First-principles data

amorphous In-Zn-O with In:Zn = 2:1, O atom (of those within 4 Å) whose 1s level changes most at interstitial H (charge -1)
functional: r²SCAN
remark: such values missed their lab check; a learned potential made the glass; some sites may ionize in a larger cell; some sites aren't minima in HSE06; some sites include a lasting rearrangement of the glass; most sites probably have a lower form
size of the quadrupole coupling C_Q of ¹⁷O, mean over the 6 sites where it's bonded to 3 In: 4.46 MHz
mean abs(C_Q) of ¹⁷O bonded to 3 In and 1 Zn (10 sites): 2.66 MHz
size of the quadrupole coupling C_Q of ¹⁷O, mean over the 4 sites where it's bonded to 4 In: 3.00 MHz
mean abs(C_Q) of ¹⁷O bonded to 1 In and 2 Zn (3 sites): 4.23 MHz

amorphous In-Ga-O with In:Ga = 1:5, O atom (of those within 4 Å) whose 1s level changes most at an O vacancy (charge 0)
functional: LAK on r2SCAN geometries
remark: such values missed their lab check; a learned potential made the glass; some sites include a lasting rearrangement of the glass
mean abs(C_Q) of ¹⁷O bonded to 1 In and 2 Ga (11 sites): 4.58 MHz

amorphous In2O3, O atom (of those within 4 Å) whose 1s level changes most at an O vacancy holding one H (charge -1; with two electrons trapped on metals)
functional: HSE06 on r2SCAN geometries
remark: such values missed their lab check; a learned potential made the glass; most sites may ionize in a larger cell; some sites aren't minima in HSE06; some sites include a lasting rearrangement of the glass; most sites are probably less stable than at charge +1
¹⁷O NMR quadrupolar coupling magnitude abs(C_Q), averaged over 9 sites: 3.52 MHz
min abs(C_Q) of ¹⁷O over 9 sites: 1.66 MHz
upper end of the range of ¹⁷O C_Q magnitudes across 9 sites: 5.12 MHz
1σ variation over 9 sites in the unsigned ¹⁷O NMR quadrupolar coupling C_Q: 1.28 MHz
size of the quadrupole coupling C_Q of ¹⁷O, mean over the 5 sites where it's bonded to 3 In: 4.00 MHz
size of the quadrupole coupling C_Q of ¹⁷O, mean over the 4 sites where it's bonded to 4 In: 2.91 MHz

amorphous Ga-Zn-O with Ga:Zn = 1:2, hydroxyl's O at interstitial H (charge +1)
functional: r²SCAN
remark: such values missed their lab check; a learned potential made the glass; most sites include a lasting rearrangement of the glass
¹⁷O NMR quadrupolar coupling magnitude abs(C_Q), averaged over 27 sites: 5.73 MHz
min abs(C_Q) of ¹⁷O over 27 sites: 4.13 MHz
upper end of the range of ¹⁷O C_Q magnitudes across 27 sites: 7.26 MHz
1σ variation over 27 sites in the unsigned ¹⁷O NMR quadrupolar coupling C_Q: 0.88 MHz
mean abs(C_Q) of ¹⁷O bonded to 1 Ga and 1 Zn (7 sites): 6.20 MHz
mean abs(C_Q) of ¹⁷O bonded to 1 Ga and 2 Zn (6 sites): 5.07 MHz

amorphous In-Ga-Zn oxide (In:Ga:Zn = 1:3:2), hydroxyl's O at an O vacancy holding two H (charge +2)
functional: LAK on r2SCAN geometries
remark: such values missed their lab check; a learned potential made the glass; some sites include a lasting rearrangement of the glass
¹⁷O NMR quadrupolar coupling magnitude abs(C_Q), averaged over 8 sites: 6.37 MHz
min abs(C_Q) of ¹⁷O over 8 sites: 3.80 MHz
upper end of the range of ¹⁷O C_Q magnitudes across 8 sites: 7.60 MHz
1σ variation over 8 sites in the unsigned ¹⁷O NMR quadrupolar coupling C_Q: 1.17 MHz

reduced-density amorphous InGaZnO<sub>4</sub> (ρ = 5.24 g cm⁻³), O atom (of those within 4 Å) whose 1s level changes most at an O vacancy (charge 0)
functional: r²SCAN
remark: such values missed their lab check; a learned potential made the glass; some sites aren't minima in HSE06; some sites include a lasting rearrangement of the glass
mean abs(C_Q) of ¹⁷O over 8 sites coordinated by 1 In, 1 Ga and 1 Zn: 4.58 MHz

amorphous In-Ga oxide (In:Ga = 1:2), O atom (of those within 4 Å) whose 1s level changes most at an O vacancy (charge +2)
functional: r²SCAN
remark: such values missed their lab check; a learned potential made the glass; some sites include a lasting rearrangement of the glass
mean abs(C_Q) of ¹⁷O bonded to 2 In and 2 Ga (6 sites): 1.76 MHz
mean abs(C_Q) of ¹⁷O bonded to 1 In and 2 Ga (16 sites): 5.31 MHz

amorphous In-Zn oxide (In:Zn = 1:5), O atom (of those within 4 Å) whose 1s level changes most at an O vacancy holding two H (charge 0)
functional: HSE06 on r2SCAN geometries
remark: such values missed their lab check; a learned potential made the glass
¹⁷O NMR quadrupolar coupling magnitude abs(C_Q), averaged over 6 sites: 3.89 MHz
min abs(C_Q) of ¹⁷O over 6 sites: 2.41 MHz
upper end of the range of ¹⁷O C_Q magnitudes across 6 sites: 5.01 MHz
1σ variation over 6 sites in the unsigned ¹⁷O NMR quadrupolar coupling C_Q: 1.14 MHz

amorphous Ga-Zn-O with Ga:Zn = 1:1, hydroxyl's O at interstitial H (charge +1)
functional: r²SCAN
remark: such values missed their lab check; a learned potential made the glass; some sites include a lasting rearrangement of the glass
¹⁷O NMR quadrupolar coupling magnitude abs(C_Q), averaged over 32 sites: 5.92 MHz
min abs(C_Q) of ¹⁷O over 32 sites: 2.72 MHz
upper end of the range of ¹⁷O C_Q magnitudes across 32 sites: 7.39 MHz
1σ variation over 32 sites in the unsigned ¹⁷O NMR quadrupolar coupling C_Q: 1.14 MHz
size of the quadrupole coupling C_Q of ¹⁷O, mean over the 6 sites where it's bonded to 2 Ga: 7.03 MHz
mean abs(C_Q) of ¹⁷O bonded to 1 Ga and 1 Zn (12 sites): 6.30 MHz

amorphous In-Ga-O with In:Ga = 2:1, O atom (of those within 4 Å) whose 1s level changes most at interstitial H (charge -1)
functional: HSE06 on r2SCAN geometries
remark: such values missed their lab check; a learned potential made the glass; some sites aren't minima in HSE06; some sites include a lasting rearrangement of the glass; most sites probably have a lower form
size of the quadrupole coupling C_Q of ¹⁷O, mean over the 6 sites where it's bonded to 3 In: 5.93 MHz
mean abs(C_Q) of ¹⁷O bonded to 3 In and 1 Ga (6 sites): 2.43 MHz
size of the quadrupole coupling C_Q of ¹⁷O, mean over the 4 sites where it's bonded to 4 In: 2.99 MHz

amorphous indium gallium zinc oxide with an atomic ratio of In:Ga:Zn = 2:1:3, O atom (of those within 4 Å) whose 1s level changes most at an O vacancy (charge 0)
functional: LAK on r2SCAN geometries
remark: such values missed their lab check; a learned potential made the glass; some sites may ionize in a larger cell; some sites include a lasting rearrangement of the glass
¹⁷O NMR quadrupolar coupling magnitude abs(C_Q), averaged over 27 sites: 2.90 MHz
min abs(C_Q) of ¹⁷O over 27 sites: 1.54 MHz
upper end of the range of ¹⁷O C_Q magnitudes across 27 sites: 5.28 MHz
1σ variation over 27 sites in the unsigned ¹⁷O NMR quadrupolar coupling C_Q: 1.12 MHz
mean abs(C_Q) of ¹⁷O bonded to 2 In and 1 Ga (3 sites): 3.60 MHz
mean abs(C_Q) of ¹⁷O bonded to 2 In and 2 Zn (4 sites): 2.50 MHz

amorphous In-Ga oxide (In:Ga = 3:1), O atom (of those within 4 Å) whose 1s level changes most at interstitial H (charge -1)
functional: HSE06 on r2SCAN geometries
remark: such values missed their lab check; a learned potential made the glass; some sites may ionize in a larger cell; some sites aren't minima in HSE06; some sites include a lasting rearrangement of the glass; most sites probably have a lower form
mean abs(C_Q) of ¹⁷O bonded to 3 In and 1 Ga (3 sites): 3.11 MHz
size of the quadrupole coupling C_Q of ¹⁷O, mean over the 8 sites where it's bonded to 4 In: 2.76 MHz
mean abs(C_Q) of ¹⁷O bonded to 1 In and 2 Ga (3 sites): 5.89 MHz

amorphous Ga-Zn-O with Ga:Zn = 5:1, hydroxyl's O at interstitial H (charge -1; with two electrons trapped on metals)
functional: HSE06 on r2SCAN geometries
remark: such values missed their lab check; a learned potential made the glass; some sites may ionize in a larger cell; some sites aren't minima in HSE06; most sites include a lasting rearrangement of the glass
mean abs(C_Q) of ¹⁷O bonded to 1 Ga and 1 Zn (7 sites): 7.15 MHz

amorphous In-Zn-O with In:Zn = 1:1, hydroxyl's O at interstitial H (charge +1)
functional: LAK on r2SCAN geometries
remark: such values missed their lab check; a learned potential made the glass; some sites aren't minima in HSE06; some sites include a lasting rearrangement of the glass
¹⁷O NMR quadrupolar coupling magnitude abs(C_Q), averaged over 28 sites: 4.93 MHz
min abs(C_Q) of ¹⁷O over 28 sites: 2.12 MHz
upper end of the range of ¹⁷O C_Q magnitudes across 28 sites: 7.21 MHz
1σ variation over 28 sites in the unsigned ¹⁷O NMR quadrupolar coupling C_Q: 1.24 MHz
mean abs(C_Q) of ¹⁷O bonded to 2 In and 1 Zn (9 sites): 4.64 MHz
size of the quadrupole coupling C_Q of ¹⁷O, mean over the 8 sites where it's bonded to 3 In: 4.92 MHz